DFT results

Calculations on NaLi₂TlTe₃ in No. 123 with DFT-LDA (remark: doubtful: it includes the strain energy of another functional's geometry) yield a mixing energy relative to Li₃TlTe₃ and Na₃TlTe₃ in the Pm3̄m structure of 4.332 meV per atom.